Calculated properties

hexagonal BiSF (P63mc); PET-MAD-S 1.6+D3(BJ) (machine-learned potential); G_VRH 20.90 GPa; polycrystalline Young's modulus (Hill) 55.44 GPa; c11 108.6 GPa; c12 46.78 GPa; c13 36.11 GPa; c33 55.94 GPa
trigonal PtCu3Al6 (P3m1); PET-OMat-S (machine-learned potential); G_VRH 51.82 GPa; polycrystalline Young's modulus (Hill) 134.3 GPa; c11 177.2 GPa; c12 83.57 GPa; c13 56.08 GPa; c33 241.8 GPa
orthorhombic HfZrLiCuSn4 (Pmm2); MACE-MPA-0 (machine-learned potential); G_VRH 46.44 GPa; polycrystalline Young's modulus (Hill) 119.3 GPa; VRH Poisson's ratio 0.284; vL (polycrystal) 4.303 km s⁻¹; transverse sound velocity vt of the polycrystalline aggregate 2.363 km s⁻¹; elastic Debye temperature θD 287.3 K
orthorhombic Mn2Fe2Pd3 (Imm2); MACE-MPA-0 (machine-learned potential); G_VRH 43.71 GPa; polycrystalline Young's modulus (Hill) 116.0 GPa; VRH Poisson's ratio 0.327; vL (polycrystal) 4.273 km s⁻¹; transverse sound velocity vt of the polycrystalline aggregate 2.165 km s⁻¹; elastic Debye temperature θD 301.6 K
tetragonal CrRhPd6 (P4/mmm); PET-OMat-S (machine-learned potential) (remark: not the ground state); G_VRH 69.32 GPa; polycrystalline Young's modulus (Hill) 171.9 GPa; c11 212.6 GPa; c12 34.47 GPa; c13 77.13 GPa; c33 191.9 GPa
trigonal SrPdPO6 (P312); PBEsol; G_VRH 54.32 GPa; polycrystalline Young's modulus (Hill) 141.6 GPa; c11 254.6 GPa; c12 117.9 GPa; c13 65.53 GPa; c33 141.1 GPa
tetragonal Sr4Ir4Ga2SnGe (I4mm); PET-OMAD-S (machine-learned potential); G_VRH 36.42 GPa; polycrystalline Young's modulus (Hill) 88.25 GPa; c11 145.1 GPa; c12 19.51 GPa; c13 28.03 GPa; c33 56.34 GPa
rhombohedral HgInPSe (R3m); PET-OMat-S (machine-learned potential); G_VRH 21.87 GPa; polycrystalline Young's modulus (Hill) 56.97 GPa; c11 78.36 GPa; c12 28.61 GPa; c13 30.90 GPa; c33 97.75 GPa
monoclinic K2H2Te (C2/c); PBEsol; G_VRH 5.04 GPa; polycrystalline Young's modulus (Hill) 13.53 GPa; VRH Poisson's ratio 0.343; vL (polycrystal) 2.842 km s⁻¹; transverse sound velocity vt of the polycrystalline aggregate 1.391 km s⁻¹
triclinic Co2NiIr2Al5 (P-1), ordered P-1 structure; MACE-MPA-0 (machine-learned potential); G_VRH 93.79 GPa; polycrystalline Young's modulus (Hill) 243.9 GPa; highest Gamma-point phonon wavenumber of the calculated cell 394.7 cm-1; energy relative to the ordered Cm structure -0.835 meV per atom; VRH Poisson's ratio 0.300; vL (polycrystal) 6.000 km s⁻¹
trigonal ordered ZnS0.5Se0.5 (P3m1); SevenNet-l3i5 (machine-learned potential); G_VRH 24.59 GPa; polycrystalline Young's modulus (Hill) 65.20 GPa; c11 97.51 GPa; c12 50.10 GPa; c13 37.86 GPa; c33 114.2 GPa
tetragonal Au4Ag (I4/m); EAM (force field); G_VRH 30.77 GPa; polycrystalline Young's modulus (Hill) 86.67 GPa; c11 190.2 GPa; c12 134.8 GPa; c13 146.8 GPa; c33 179.1 GPa
alpha-nitrogen dioxide; MACE-MPA-0+D3(BJ) (machine-learned potential); G_VRH 5.62 GPa; polycrystalline Young's modulus (Hill) 14.31 GPa; c11 17.91 GPa; c12 6.83 GPa; c44 5.67 GPa; VRH Poisson's ratio 0.274
Mg3Be3Se5Te (P3m1); PET-OMat-S+D3(BJ) (machine-learned potential); G_VRH 23.36 GPa; polycrystalline Young's modulus (Hill) 61.66 GPa; c11 91.40 GPa; c12 35.95 GPa; c13 34.35 GPa; c33 125.4 GPa
CaMn2NP (Cmcm); MACE-MPA-0 (machine-learned potential); G_VRH 70.77 GPa; polycrystalline Young's modulus (Hill) 178.3 GPa; VRH Poisson's ratio 0.260; vL (polycrystal) 6.603 km s⁻¹; transverse sound velocity vt of the polycrystalline aggregate 3.761 km s⁻¹; elastic Debye temperature θD 530.1 K
monoclinic C8H6Te2 (P21/c); rVV10; G_VRH 5.66 GPa; polycrystalline Young's modulus (Hill) 14.81 GPa; VRH Poisson's ratio 0.308
RuCu4Al2 (I4mm); MACE-MPA-0 (machine-learned potential); G_VRH 11.52 GPa; polycrystalline Young's modulus (Hill) 33.58 GPa; c11 168.2 GPa; c12 99.59 GPa; c13 124.1 GPa; c33 153.5 GPa
tetragonal BaAgCuSb2 (P4/nmm); PET-MAD-S 1.6 (machine-learned potential); G_VRH 27.91 GPa; polycrystalline Young's modulus (Hill) 72.19 GPa; c11 90.17 GPa; c12 44.51 GPa; c13 42.77 GPa; c33 84.07 GPa
carbon dioxide-I; rev-vdW-DF2; G_VRH 4.67 GPa; polycrystalline Young's modulus (Hill) 12.09 GPa; c11 14.27 GPa; c12 7.56 GPa; c44 5.83 GPa; vs measured: Young's modulus 13.12 GPa (solid, 80 K)
HfVPtS6 (Cm); rVV10; G_VRH 23.79 GPa; polycrystalline Young's modulus (Hill) 60.01 GPa; maximum spin magnetic moment on a single atom 1.033 Bohr magnetons; VRH Poisson's ratio 0.261
trigonal Cs2ReF6 (cesium hexafluororhenate(IV)) (P-3m1); SevenNet-0+D3(BJ) (machine-learned potential); G_VRH 9.95 GPa; polycrystalline Young's modulus (Hill) 26.23 GPa; c11 37.55 GPa; c12 18.00 GPa; c13 15.84 GPa; c33 42.71 GPa
hexagonal In3CuAl3Ge2 (P-62m); MACE-MPA-0 (machine-learned potential); G_VRH 8.34 GPa; polycrystalline Young's modulus (Hill) 23.85 GPa; c11 68.99 GPa; c12 61.91 GPa; c13 45.16 GPa; c33 69.73 GPa
orthorhombic Li4NiN2 (Immm); PET-OMat-S (machine-learned potential) (remark: not the ground state); G_VRH 27.84 GPa; polycrystalline Young's modulus (Hill) 70.02 GPa; VRH Poisson's ratio 0.258; vL (polycrystal) 6.199 km s⁻¹; transverse sound velocity vt of the polycrystalline aggregate 3.542 km s⁻¹; elastic Debye temperature θD 508.5 K
CdAsP (R3m); PBEsol; G_VRH 11.21 GPa; polycrystalline Young's modulus (Hill) 31.29 GPa; c11 81.57 GPa; c12 52.04 GPa; c13 38.13 GPa; c33 51.48 GPa